{"compound": "Li2InAlSe4", "space_group": "I-4", "method": "vdW-DF3-opt2", "enthalpy of formation [eV per atom]": -0.99}
{"compound": "PbNbP2O8", "space_group": "C2/m", "method": "TM", "remark": "doubtful: a missing or small moment may come from starting with too little spin, or none", "electronic DOS in a window of about ±0.4 eV centered on the Fermi energy [states/eV per atom]": 0.404}